{"compound": "amorphous InGaZnO4 of low density (5.24 g/cm³)", "system": "O atom (bonded to 1 In, 1 Ga and 1 Zn; 3.76 Å from the defect) at an O vacancy (charge 0; the missing O was bonded to 2 In and 2 Zn; nearest metals In at 1.5 Å, Zn at 2.3 Å, In at 2.3 Å, Zn at 3.3 Å and Ga at 3.4 Å)", "method": "HSE06 on r2SCAN geometries", "remark": "such values missed their lab check; a learned potential made the glass", "oxygen-17 quadrupolar coupling C_Q [MHz]": 4.89}